Calculated properties

According to HSE06, orthorhombic lithium tetraselenophosphate (Li<sub>3</sub>PSe<sub>4</sub>) [Pmn2<sub>1</sub>, no. 31] has a formation energy of -0.9 eV per atom. According to LDA+SOC, tetragonal Cu<sub>2</sub>RhMg [I-4m2, no. 119] (remark: doubtful: it includes the strain energy of another functional's geometry) has a formation energy of -0.1 eV per atom.